Simulation summary

At the HSE level, AlZnAsS (No. 160) shows a formation energy of -0.79 eV/atom.
At the r²SCAN level, ZrBi6O12 (No. 148) shows a formation energy of -1.53 eV/atom.
According to r²SCAN, ordered Hg0.2Cd0.8S (No. 82) has a formation energy of -0.69 eV/atom.
At the rev-vdW-DF2 level, ZrTe5 (zirconium pentatelluride) (No. 63) shows a formation energy of -0.48 eV/atom.
According to r2SCAN+rVV10, InZnAsTe (No. 24) has a formation energy of -0.41 eV/atom.
At the HSE06+D3 level, WS2 (tungsten(IV) sulfide) (No. 194) shows a formation energy of -0.91 eV/atom. As measured, WS2 (P63/mmc) has a formation enthalpy of -259.4 kJ/mol (C7, 298.15 K).
At the r²SCAN level, Be2GeSiN4 (Pc) shows a formation energy of -1.08 eV/atom.
According to r2SCAN+U, Mn3Cr(PO4)4 (Pm) has a formation energy of -2.35 eV/atom.